{"formula": "InGaSe3", "sg": "R3m", "xc": "r2SCAN+rVV10", "CBM effective mass [m_0]": 0.12}